Computed values

NiSnSb2 (Immm) | hybrid DFT (HSE06) | calculated VBM–CBM gap: 0.00 eV